## ilmenite-type zinc metasilicate
DFT (PBEsol) results
mean electron effective mass: 0.34 m_e